Computed values

* a-GaZnO (Ga:Zn = 5:1), O atom (bonded to 2 Ga and 1 Zn; 3.94 Å from the defect) at interstitial H (charge -1; as a hydroxyl; nearest metals Ga at 2.4 Å, Ga at 2.6 Å, Ga at 2.7 Å, Zn at 3.0 Å and Ga at 3.2 Å): r2SCAN (remark: not checked against measurements; a learned potential made the glass; metals trap two of the electrons; without the cell's charged background, about 0.2 eV higher per unit of positive charge; with the core hole its sign may differ) initial-state oxygen 1s core-electron binding energy minus its mean value in the film without defects -0.43 eV, initial-state oxygen 1s core-electron binding energy minus that of the same atom without the defect -0.35 eV
* a-InGaO (In:Ga = 2:1), O atom (bonded to 3 In; 3.51 Å from the defect) at an O vacancy (charge +2; the missing O was bonded to 3 In; nearest metals In at 1.8 Å, In at 2.1 Å, In at 2.5 Å, In at 3.3 Å and Ga at 3.3 Å): r2SCAN (remark: not checked against measurements; a learned potential made the glass; includes a lasting rearrangement of the glass; without the cell's charged background, about 0.2 eV higher per unit of positive charge; with the core hole its sign may differ) initial-state oxygen 1s core-electron binding energy minus its mean value in the film without defects -0.39 eV, initial-state oxygen 1s core-electron binding energy minus that of the same atom without the defect -0.03 eV